Simulation summary

[r2SCAN] Hf4W2Al5Sn (P2/m), far pair: shortest distance between the two Sn atoms = 5.264 Å
[r2SCAN] Ca₂Rh₂In₇Sn (No. 8), distant pair: shortest distance between the two Sn atoms = 4.924 Å
[r2SCAN] SnPd₇Te₈ (No. 156), near configuration: shortest distance between the two Sn atoms = 3.318 Å
[r2SCAN] Sr₄Pd₆Cu₂SnSb₇ (No. 1), near configuration: shortest distance between the two Sn atoms = 3.896 Å
[r2SCAN] Ag₈Al₇Sn (No. 8), distant pair: shortest distance between the two Sn atoms = 4.846 Å
[r2SCAN] Ir4SnP11 (Pmm2), close pair: shortest distance between the two Sn atoms = 2.680 Å